{"compound": "amorphous In-Zn-O with In:Zn = 1:2", "system": "O atom (bonded to 2 In and 2 Zn; 2.46 Å from the defect) at an O vacancy holding two H (charge 0; as two H on metals; the missing O was bonded to 2 In and 2 Zn; nearest metals In at 2.1 Å, Zn at 2.2 Å, Zn at 2.4 Å, In at 2.8 Å and Zn at 3.0 Å)", "method": "r²SCAN", "remark": "not checked against measurements; a learned potential made the glass; includes a lasting rearrangement of the glass; with the core hole its sign may differ", "O 1s binding energy shift without final-state effects, relative to the O average in the defect-free film [eV]": 0.23, "initial-state chemical shift of the O 1s XPS binding energy from the same atom's defect-free value [eV]": 0.42}
{"compound": "amorphous 1:4:1 indium-gallium-zinc oxide", "system": "O atom (bonded to 1 In, 1 Ga and 1 Zn; 3.09 Å from the defect) at an O vacancy holding one H (charge +1; as H on metal; the missing O was bonded to 2 Ga and 1 Zn; nearest metals Zn at 1.6 Å, Ga at 1.7 Å, Ga at 3.1 Å, Ga at 3.1 Å and Ga at 3.3 Å)", "method": "r²SCAN", "remark": "not checked against measurements; a learned potential made the glass; without the cell's charged background, about 0.2 eV higher per unit of positive charge; with the core hole its sign may differ", "O 1s binding energy shift without final-state effects, relative to the O average in the defect-free film [eV]": -0.14, "initial-state chemical shift of the O 1s XPS binding energy from the same atom's defect-free value [eV]": -0.05}
{"compound": "amorphous In-Ga oxide (In:Ga = 1:2)", "system": "O atom (bonded to 2 In and 1 Ga; 2.94 Å from the defect) at an O vacancy holding one H (charge -1; as H on metal; the missing O was bonded to 2 In and 1 Ga; nearest metals Ga at 1.6 Å, In at 2.4 Å, In at 2.5 Å, Ga at 3.2 Å and Ga at 3.4 Å)", "method": "r²SCAN", "remark": "not checked against measurements; a learned potential made the glass; metals trap two of the electrons, and in HSE06 such forms are almost never as stable as charge +1; includes a lasting rearrangement of the glass; without the cell's charged background, about 0.2 eV higher per unit of positive charge; with the core hole its sign may differ", "O 1s binding energy shift without final-state effects, relative to the O average in the defect-free film [eV]": -0.10, "initial-state chemical shift of the O 1s XPS binding energy from the same atom's defect-free value [eV]": 0.17}
{"compound": "amorphous Ga-Zn-O with Ga:Zn = 5:1", "system": "O atom (bonded to 2 Ga and 1 Zn; 2.81 Å from the defect) at interstitial H (charge -1; as H on metal; nearest metals Ga at 1.5 Å, Zn at 2.1 Å, Ga at 2.5 Å, Ga at 2.8 Å and Ga at 2.9 Å)", "method": "r²SCAN", "remark": "not checked against measurements; a learned potential made the glass; usually not the lowest form at this charge; without the cell's charged background, about 0.2 eV higher per unit of positive charge; with the core hole its sign may differ", "O 1s binding energy shift without final-state effects, relative to the O average in the defect-free film [eV]": -0.45, "initial-state chemical shift of the O 1s XPS binding energy from the same atom's defect-free value [eV]": -0.04}
{"compound": "amorphous Ga-Zn-O with Ga:Zn = 2:1", "system": "O atom (bonded to 3 Ga; 2.85 Å from the defect) at an O vacancy holding one H (charge -1; as H on metal; the missing O was bonded to 2 Ga and 1 Zn; nearest metals Ga at 1.7 Å, Zn at 2.0 Å, Ga at 2.5 Å, Zn at 3.0 Å and Ga at 3.1 Å)", "method": "r²SCAN", "remark": "not checked against measurements; a learned potential made the glass; metals trap two of the electrons; without the cell's charged background, about 0.2 eV higher per unit of positive charge; with the core hole its sign may differ", "O 1s binding energy shift without final-state effects, relative to the O average in the defect-free film [eV]": 0.01, "initial-state chemical shift of the O 1s XPS binding energy from the same atom's defect-free value [eV]": -0.09}
{"compound": "amorphous 4:1:1 indium-gallium-zinc oxide", "system": "O atom (of a hydroxyl; neighbours In at 2.16 Å (which has 6 O), In at 2.23 Å (5 O), In at 2.51 Å (6 O); H at 0.988 Å; 0.99 Å from the defect) at interstitial H (charge +1; as a hydroxyl; nearest metals Ga at 2.6 Å, In at 2.6 Å, In at 2.8 Å, In at 3.0 Å and In at 3.3 Å)", "method": "r²SCAN", "remark": "not checked against measurements; a learned potential made the glass; the structure isn't a minimum in HSE06; includes a lasting rearrangement of the glass; without the cell's charged background, about 0.2 eV higher per unit of positive charge; with the core hole its sign may differ", "O 1s binding energy shift without final-state effects, relative to the O average in the defect-free film [eV]": 0.73, "initial-state chemical shift of the O 1s XPS binding energy from the same atom's defect-free value [eV]": 0.52}
{"compound": "amorphous phase of InGaZnO4 (3 K/ps quench)", "system": "O atom (bonded to 1 In, 1 Ga and 2 Zn; 3.83 Å from the defect) at an O vacancy with one H 2.1 Å away (charge -1; as H on metal; the missing O was bonded to 2 In, 1 Ga and 1 Zn; the metals nearest to the vacant site are In at 1.3 Å, In at 2.1 Å, Ga at 2.3 Å, Zn at 2.7 Å and Ga at 3.4 Å)", "method": "r²SCAN", "remark": "not checked against measurements; a learned potential made the glass; metals trap two of the electrons, and in HSE06 such forms are almost never as stable as charge +1; without the cell's charged background, about 0.2 eV higher per unit of positive charge; with the core hole its sign may differ", "O 1s binding energy shift without final-state effects, relative to the O average in the defect-free film [eV]": 0.38, "initial-state chemical shift of the O 1s XPS binding energy from the same atom's defect-free value [eV]": 0.09}
{"compound": "amorphous Ga-Zn-O with Ga:Zn = 1:5", "system": "O atom (bonded to 1 Ga and 2 Zn; 2.86 Å from the defect) at interstitial H (charge -1; as H on metal; nearest metals Zn at 1.7 Å, Zn at 1.7 Å, Ga at 2.9 Å, Zn at 3.2 Å and Zn at 3.2 Å)", "method": "r²SCAN", "remark": "not checked against measurements; a learned potential made the glass; usually not the lowest form at this charge; without the cell's charged background, about 0.2 eV higher per unit of positive charge; with the core hole its sign may differ", "O 1s binding energy shift without final-state effects, relative to the O average in the defect-free film [eV]": -0.77, "initial-state chemical shift of the O 1s XPS binding energy from the same atom's defect-free value [eV]": -0.24}
{"compound": "amorphous Ga2O3", "system": "O atom (bonded to 3 Ga; 3.23 Å from the defect) at interstitial H (charge -1; as H on metal; nearest metals Ga at 1.6 Å, Ga at 1.9 Å, Ga at 2.9 Å, Ga at 3.0 Å and Ga at 3.4 Å)", "method": "r²SCAN", "remark": "not checked against measurements; a learned potential made the glass; usually not the lowest form at this charge; includes a lasting rearrangement of the glass; without the cell's charged background, about 0.2 eV higher per unit of positive charge; with the core hole its sign may differ", "O 1s binding energy shift without final-state effects, relative to the O average in the defect-free film [eV]": -0.41, "initial-state chemical shift of the O 1s XPS binding energy from the same atom's defect-free value [eV]": 0.00}
{"compound": "amorphous In-Zn-O with In:Zn = 1:1", "system": "O atom (bonded to 1 In and 3 Zn; 2.58 Å from the defect) at an O vacancy (charge +2; the missing O was bonded to 2 In and 2 Zn; nearest metals In at 2.4 Å, In at 2.7 Å, Zn at 2.7 Å, Zn at 2.7 Å and Zn at 2.7 Å)", "method": "r²SCAN", "remark": "not checked against measurements; a learned potential made the glass; without the cell's charged background, about 0.2 eV higher per unit of positive charge; with the core hole its sign may differ", "O 1s binding energy shift without final-state effects, relative to the O average in the defect-free film [eV]": 0.36, "initial-state chemical shift of the O 1s XPS binding energy from the same atom's defect-free value [eV]": 0.23}
{"compound": "amorphous In-Ga oxide (In:Ga = 2:1)", "system": "O atom (bonded to 3 In and 1 Ga; 3.61 Å from the defect) at interstitial H (charge +1; as a hydroxyl; nearest metals Ga at 2.4 Å, In at 2.6 Å, Ga at 2.9 Å, In at 2.9 Å and In at 3.1 Å)", "method": "r²SCAN", "remark": "not checked against measurements; a learned potential made the glass; without the cell's charged background, about 0.2 eV higher per unit of positive charge; with the core hole its sign may differ", "O 1s binding energy shift without final-state effects, relative to the O average in the defect-free film [eV]": 0.52, "initial-state chemical shift of the O 1s XPS binding energy from the same atom's defect-free value [eV]": 0.34}
{"compound": "amorphous 2:1:1 indium-gallium-zinc oxide", "system": "O atom (bonded to 1 In and 3 Zn; 2.50 Å from the defect) at an O vacancy holding one H (charge -1; as H on metal; the missing O was bonded to 1 In, 1 Ga and 1 Zn; nearest metals Zn at 1.5 Å, Ga at 1.8 Å, In at 2.0 Å, Ga at 2.7 Å and Zn at 3.5 Å)", "method": "r²SCAN", "remark": "not checked against measurements; a learned potential made the glass; the structure isn't a minimum in HSE06; it may ionize in a larger cell; metals trap two of the electrons, and in HSE06 such forms are almost never as stable as charge +1; without the cell's charged background, about 0.2 eV higher per unit of positive charge; with the core hole its sign may differ", "O 1s binding energy shift without final-state effects, relative to the O average in the defect-free film [eV]": -0.07, "initial-state chemical shift of the O 1s XPS binding energy from the same atom's defect-free value [eV]": -0.10}